## amorphous HfO2 film between (0001)-oriented ruthenium electrodes, Hf atom (bonded to 6 O at 2.01 to 2.23 Å; 3.1 Å into the amorphous HfO2 from the electrode's outer plane) in a stack
LAK ΔSCF on r²SCAN geometries results
remark: atoms' shifts narrowly missed their lab check; one small model of the interface; the stack has a lower, rebuilt form; the oxide's binding energies are probably too high
ΔE_B(Hf 4f) relative to HfF4 vapor (solid referred to the Fermi level, vapor to the vacuum level): -8.90 eV

## step-and-terrace 4H-SiC(0001) surface, H-covered, with a step height of one bilayer, reaction NH2(g) + H* → NH3(g) (abstraction by a radical) at a surface C atom at a step's edge, periodic surface cell, 2.62 nm²
transition-state theory on ωB97M-V//r²SCAN+rVV10 with a CCSD(T) cluster correction results
remark: r2SCAN+rVV10 missed its lab check on barriers
log₁₀ of the rate of crossing the barrier from the gas, per free site, in s⁻¹, at p = 1 Torr and T = 1100 °C: 2.6
log₁₀ of the rate of crossing the barrier from the gas, per free site, in s⁻¹, at p = 1 Torr and T = 1350 °C: 2.9
log₁₀ of the rate of crossing the barrier from the gas, per free site, in s⁻¹, at p = 1 Torr and T = 1600 °C: 3.1